Compound, System, Theory, Remark, Bare-substrate work function [eV]
bare Cu(111), "ordered monolayer of the phosphonic acid C18H39O3P (R-PO(OH)2 → RPO3H* + ½ H2, R = octadecyl), 4.55 molecules per nm², 1 per cell", optB88-vdW on rev-vdW-DF2 geometries, not checked against measurements; noisy by about 0.05 eV, 5.08